First-principles data

Q: What does rev-vdW-DF2 give for Au2WS4 in C2/m?
A: The E_form is -0.17 eV per atom.

Q: What does optB86b-vdW give for HgPbSTe in R3m (remark: doubtful: it includes the strain energy of another functional's geometry)?
A: The E_form is -0.25 eV per atom.

Task: estimate the LDA result for MnFePtNi9 in Amm2 (remark: doubtful: it includes the strain energy of another functional's geometry).
Answer: E_form -0.02 eV per atom

Task: estimate the MACE-MPA-0 (machine-learned potential) result for Mo3TaS8 in P-6m2 (remark: doubtful: it includes the strain energy of another functional's geometry).
Answer: E_form -0.88 eV per atom